Calculated properties

We ran HSE on BaCa3Sn2Sb4 [C2, No. 5] (remark: doubtful: it includes the strain energy of another functional's geometry) and found that its ΔH_mix relative to Ba2SnSb2 (Immm) and Ca2SnSb2 (Immm) is 24.59 meV atom⁻¹.